With r²SCAN+rVV10, we obtain for monoclinic ZrO2 of space group P21/c doped with La (12.5% of cation sites) and Ge (6.25% of cation sites), compensated by vacancies on 3.12% of O sites (fully relaxed, single Zr26La4Ge2O62 SQS) a density of 5.880 g/cm³ and an effective polar phonon frequency of 324 cm-1.

With r²SCAN+rVV10, we obtain for P21/c HfO2 with 12.5% of the cations replaced by Al, charge-balanced by O vacancies at 3.12% site concentration (film constrained in plane to the (001) net of the polar phase, biaxially strained by -2%, own lowest-energy orientation, alloy modeled by one Hf28Al4O62 SQS) a density of 9.721 g/cm³ and an effective polar phonon frequency of 352 cm-1.